DFT results

crystal  space group  measured  functional  result
Pb4SBr6  Imm2  -  r2SCAN+rVV10  cell volume per atom 30.5 Å^3/atom
NbPt  Pmma, No. 51  -  r²SCAN  enthalpy of formation -0.69 eV per atom
Zn6Ge3Se5S7  P2221  -  r2SCAN with independent particles and HSE06's gap, at 589 nm  birefringence at 589 nm (if below the direct band gap) 0.017; index of refraction at λ = 589 nm (if hν is below the direct bandgap) 2.70
monticellite (CaMgSiO₄)  -  formation enthalpy = -540.6 kcal/mol, or -3.349 eV/atom (monticellite, 298 K)  r²SCAN  enthalpy of formation -3.22 eV per atom
MgTaC₂  R3̄m, No. 166  -  r²SCAN  enthalpy of formation 0.00 eV per atom
HgCrF₈  P1̄, No. 2  -  HSE  calculated Eg 0.75 eV
Na₃YBi₂  Pmn2₁, No. 31  -  r2SCAN+rVV10  enthalpy of formation -0.64 eV per atom
Y₂TcCH₅  I4mm, No. 107  -  a learned potential, on a structure that the potential relaxed and DFT didn't  volume after relaxation with a machine-learning interatomic potential instead of DFT 10.49 Å^3/atom; formation energy from a machine-learning potential on its own relaxed structure without DFT relaxation -0.339 eV per atom; MLIP energy above competing phases (MLIP-relaxed structure, no DFT relaxation) 239 meV/atom
rutile SnO2  P42/mnm  band gap = 3.5 eV (approximate)  r2SCAN+rVV10  calculated Eg 1.81 eV
Sr2Os3B5  C2  -  r²SCAN  density 9.08 g/cm^3; formation energy with respect to competing phases -34 meV/atom; cohesive energy per atom 6.27 eV per atom; density of states at the Fermi level 0.34 per eV per atom
LiSbTe₂  R3̄m, No. 166  -  HSE  calculated Eg 1.13 eV
SbSeS  P3m1, No. 156  -  GGA-PBEsol  logarithmic average phonon frequency ω_log 9.7 meV; intrinsic London penetration depth 75 nm; clean-limit coherence length 26 nm; spread of SC gap Δ(k) over the FS 37 %; electron–phonon coupling constant times mean square phonon energy 220 meV²
H₄BIO₄  P2₁, No. 4  -  r2SCAN+D4  enthalpy of formation -1.26 eV per atom
KTaOCl₄  C2/m, No. 12  -  r2SCAN, of the electrons alone, at long wavelengths  refractive index 1.831; optical anisotropy Δn 0.182
BaCd2GeSi  I4mm  -  r²SCAN  density 6.29 g/cm^3; formation energy with respect to competing phases 25 meV/atom; cohesive energy per atom 2.91 eV per atom; density of states at the Fermi level 0.15 per eV per atom
La7RePt2  Cmc21  -  GGA-PBEsol  cell volume per atom 28.6 Å^3/atom
TaO(AsO4)  Cc  -  r²SCAN  clamped-ion dielectric permittivity ε(∞) 3.85; wavenumber of the lowest optical phonon at the Γ point 62 cm^-1; top of the phonon spectrum at Γ with the LO–TO correction applied 1023 cm^-1; average frequency of the IR-active modes 90 cm^-1
cubic K3Bi  Fm-3m  -  r2SCAN+rVV10  net magnetization 0.00 μB per atom
BeP₂  I4₁/amd, No. 141  -  r²SCAN  enthalpy of formation -0.34 eV per atom
Li₄PdPt₃  P6̄m2, No. 187  -  r2SCAN, for the best-conducting or the mean polarisation  first plasmon energy Ep (best-conducting or mean polarisation) 10.19 eV
CaSiP₂  I4̄2d, No. 122  -  r2SCAN+rVV10  net magnetization 0.00 μB per atom
Y₂AlH₂  I4/mmm, No. 139  -  r²SCAN  r2SCAN electron-phonon resistivity at 300 K in the lowest-resistivity direction 17.48 μΩ-cm
Os₂HfGa  Fm3̄m, No. 225  -  r²SCAN  cell volume per atom 15.5 Å^3/atom
Pb₂SnF₆  P2/c, No. 13  -  r2SCAN, of the electrons alone, at long wavelengths  refractive index 1.828; optical anisotropy Δn 0.031